Simulation summary

tetragonal Ni2ScSi2 (I4/mmm, #139), temperature: 300
functional: r2SCAN
remark: without scattering by electrons; metallic, and in good metals electrons carry most of the heat; the lattice part leaves out scattering by electrons, so may be too high
maximum directional lattice thermal conductivity at 300 K from the Boltzmann transport equation with r2SCAN: 15.32 W/(m·K)
κL (avg., isotopically pure, 300 K, r2SCAN-BTE): 15.21 W/(m·K)
κph,a (300 K, r2SCAN BTE): 14.03 W/(m·K)
b-axis lattice thermal conductivity at 300 K from the Boltzmann transport equation with r2SCAN: 14.03 W/(m·K)
phonon thermal conductivity along the c axis at 300 K from r2SCAN Boltzmann transport calculations: 15.32 W/(m·K)

orthorhombic Fe5PbY12 (Immm, #71), temperature: 300
functional: r2SCAN
remark: without scattering by electrons or spins; metallic, and in good metals electrons carry most of the heat; the lattice part leaves out scattering by electrons, so may be too high
maximum directional lattice thermal conductivity at 300 K from the Boltzmann transport equation with r2SCAN: 2.36 W/(m·K)
κL (avg., isotopically pure, 300 K, r2SCAN-BTE): 2.18 W/(m·K)
κph,a (300 K, r2SCAN BTE): 2.36 W/(m·K)
b-axis lattice thermal conductivity at 300 K from the Boltzmann transport equation with r2SCAN: 1.95 W/(m·K)
phonon thermal conductivity along the c axis at 300 K from r2SCAN Boltzmann transport calculations: 2.23 W/(m·K)